Simulation summary

When Nb2C (space group P-3m1) is calculated with PW91 (remark: doubtful), the Fermi-surface average of v_F is 2.797 10⁵ m/s.
When the (11-20) AuAg surface (space group P-6m2) (7.2 Å film) is calculated with DFT (PBE) (remark: doubtful: it includes the strain energy of another functional's geometry), the surface energy is 0.98 J/m^2.
We ran rSCAN on a sheet of Nb2CS2 and found that its workfunction is 5.81 eV.
When a neutral O interstitial defect in ordered ZnSe0.5Te0.5 (space group Cm) (under -1.5% of biaxial strain in the (11-20) plane, 32-atom cell, from the pure elements) is calculated with MACE-MPA-0 (machine-learned potential), the defect formation energy is -0.26 eV.
We ran DFT (LDA) on a Te atom occupying an I lattice site in Cu3AgI4 (space group P-43m) (25% Te) and found that its computed widest band gap in the vicinity of the Fermi level is 0.988 eV and its computed E_gap (HOMO-LUMO) is 0.000 eV.
When the (11-20) Cs2PtC2 surface (space group P-3m1) (8.6 Å film) is calculated with HSE06@PBE, the ionization energy is 2.81 eV.
When a neutral Mo-on-S antisite defect (next to 3 Mo) in TaMoS4 (space group P-6m2) (24-atom cell) is calculated with rev-vdW-DF2, the average displacement of first-nearest-neighbor atoms away from the defect site is -0.159 Å and the maximum change in position of a host atom is 0.282 Å.
We ran vdW-DF-C09 on a neutral Al-on-C antisite defect in inverse perovskite Sc3AlC (40-atom cell, from the pure elements) (remark: doubtful: it includes the strain energy of another functional's geometry) and found that its defect formation energy is 6.22 eV.
When the (100) B11 TiCu surface (9.2 Å film) is calculated with DFT (PBEsol), the average nearest-neighbour interatomic distance is 2.540 Å, the film thickness measured between the outermost atomic centers is 7.591 Å and the shortest interatomic contact is 2.498 Å.
We ran PBE+D3 on a neutral Si vacancy in MgZnSiO4 (space group Imma) (28-atom cell) and found that its net spin magnetic moment per cell is 4 μB and its largest atomic spin magnetic moment is 0.769 μB.
When Sn substituting for Sb in In4P2AsSb (space group P1) (1 in 4) is calculated with r2SCAN+rVV10 (remark: doubtful: it includes the strain energy of another functional's geometry), the substitution energy E_sub is 1.00 eV.
When VOTe (space group Cmmm) is calculated with DFT (r2SCAN), the average DOS within approximately ±0.2 eV of the Fermi level is 0.515 states/eV per atom, the spin polarization around the Fermi energy is 58.28 % and the largest atomic spin magnetic moment is 1.565 μB.
We ran MACE-MPA-0 (machine-learned potential) on a neutral P vacancy in In4NPAs2 (space group R3m) (32-atom cell, from the pure elements) and found that its defect formation energy is 1.63 eV.
When FePt4Ni3 (space group P-4m2) is calculated with DFT (PBE), the volume per atom is 13.6 Å³ per atom.
When the (010) ordered Hf0.5Zr0.5N surface (space group C2/m) (4.8 Å film) is calculated with PW91 (remark: doubtful: it includes the strain energy of another functional's geometry), the surface energy is 2.86 J/m^2.
When the (11-20) phase III KNO3 surface (8.3 Å film) is calculated with PBE0@PBE, the computed energy gap is 6.07 eV.